Crystal, Symmetry, System, Method, Result
RaNiO₃, "P6₃/mmc, No. 194", temperature: 300, "Boltzmann equation in PET-MAD, on a structure that the potential relaxed and DFT didn't", "direction-averaged lattice thermal conductivity at room temperature from the phonon BTE with a machine-learning interatomic potential 15.93 W/mK; MLIP-BTE lattice thermal conductivity κ_L in the best-conducting direction at room temperature 42.36 W/mK; smallest principal value of the MLIP-based BTE lattice thermal conductivity tensor at room temperature 2.72 W/mK; lattice thermal conductivity anisotropy ratio κ_max/κ_min at room temperature (BTE, machine-learned potential) 15.57; average isotopically pure lattice thermal conductivity at room temperature (BTE, machine-learning potential) 16.87 W/mK; phonon ⟨Γ/ω⟩ at room temperature (MLIP, BTE) 1.2 %"
4H-lead(II) iodide, "P6₃mc, No. 186", -, r2SCAN+rVV10, ground-state exciton binding energy including lattice screening 0.0586 eV; ground-state exciton radius with lattice screening 12.1 angstrom; 90th-percentile phonon energy weighted by contribution to ionic screening 15 meV; relative reduction in the lowest exciton's binding energy due to phonon screening 49 %; direct exciton binding energy relative to the highest polar optical phonon energy 3.85
Li2MoO3S, Pmn21, -, r2SCAN+rVV10, static dielectric constant ε_0 6.6
KBaScF₆, "Imm2, No. 44", -, r2SCAN, net spin moment 0.00 Bohr magnetons per atom
NaZnAs, Pnma, -, r2SCAN+rVV10, conduction-band effective mass 0.08 m₀
BaSn₂, "P-3m1, No. 164", -, r2SCAN+rVV10, mass per unit volume 5.89 g/cc; ΔE vs. competing phases -39 meV per atom; cohesive energy 3.78 eV/atom; density of states at the Fermi energy 0.05 per eV per atom
NaP, P212121, -, "r2SCAN, averaged at 300 K", mean hole effective mass m_h* 0.87 m₀
Ba2HgGe2, Cmmm, -, r2SCAN, ΔH_f -0.61 eV/atom
cubic cesium lead bromide, "Pm-3m, No. 221", -, HSE06, calculated direct band gap 2.13 eV
PbHgO3, R3c, -, r2SCAN, ΔH_f -0.71 eV/atom
La₂SiO₄Te, "Pbcm, No. 57", -, r2SCAN, calculated bandgap energy 2.42 eV
P₂O₃ (phosphorus trioxide), "Fdd2, No. 43", -, an optimally tuned hybrid, calculated bandgap energy 7.61 eV
NdTaO₄ (neodymium tantalate), "P2₁, No. 4", NM calculation, r2SCAN, mass per unit volume 8.07 g/cc
LiSbS₂, "R-3, No. 148", -, r2SCAN, static dielectric constant ε_0 21.9
BaLa₂MgO₅, "Immm, No. 71", -, r2SCAN, conduction-band effective mass 0.91 m₀
Ba2CdAs2, Ibam, -, r2SCAN+rVV10, net spin moment 0.00 Bohr magnetons per atom